DFT results

formula & space group & method & result \\
\hline
NiCr11S16 & C2/m & DFT-r2SCAN & states at the Fermi level 0.22 per eV per atom \\
orthorhombic K₂Mo₂O₁₁Se₂ & Pnma & DFT-HSE06 & calculated band gap 4.06 eV \\
monoclinic OsTl₃K₃O₈ & C2/m & DFT-r2SCAN & energy of formation -1.21 eV per atom \\
tetragonal Sr₃GeO₅ & I4cm & r2SCAN + spin-orbit coupling & valence spin splitting 0.00 meV; conduction spin splitting 0.00 meV \\
MnPd7As2Te2 & I4/mmm & DFT-r2SCAN & energy of formation -0.38 eV per atom \\
Au3In2Ga2 & C2/m & DFT-r2SCAN & absorption of a small sphere in water (400 to 700 nm) 9.9 μm²/μm³; absorption of a small sphere in water (700 to 1350 nm) 3.3 μm²/μm³ \\
monoclinic ZnPt₃Si₅ & C2/c & DFT-r2SCAN & mean Bader charge (Pt) -1.83 e; mean Bader charge (Zn) 0.64 e; mean Bader charge (Si) 0.97 e \\
tetragonal CuRhHf₄ & P4/mmm & DFT-r2SCAN & mean interband ε2 from 800 to 2500 nm 41 \\
monoclinic RhPt₂S₆ & C2/m & r2SCAN+rVV10 & nearest neighbours (Rh–S) 2.36 Å; nearest neighbours (Pt–S) 2.37 Å \\
Nb2Cu3Zn & P63/mmc & DFT-r2SCAN & magnetisation 0.31 T; spin polarisation at Fermi level -46 % \\
rhombohedral TiCeBa₃S₆ & R3̄c & r2SCAN+rVV10 & calculated band gap 0.11 eV \\
monoclinic V₂IrKO₈ & C2/m & DFT-r2SCAN & mean Bader charge (K) 0.91 e; mean Bader charge (Ir) 2.26 e; mean Bader charge (V) 2.24 e; mean Bader charge (O) -0.96 e \\